{"formula": "YFePd6", "sg": "P4/mmm", "xc": "GGA-PBEsol", "mean density of states in a window of roughly ±0.4 eV centred on EF [states/eV per atom]": 0.743, "spin polarization near the Fermi level [%]": -13.19, "maximum spin magnetic moment on a single atom [μB]": 3.369}
{"formula": "VCl2I", "sg": "Amm2", "case": "neutral I-on-Cl antisite (I(Cl)) (site 2 of 3), 32-atom cell", "xc": "HSE06+D3(BJ)", "mean density of states in a window of roughly ±0.4 eV centred on EF [states/eV per atom]": 0.002, "total spin magnetic moment of the cell [μB]": 16, "maximum spin magnetic moment on a single atom [μB]": 1.880}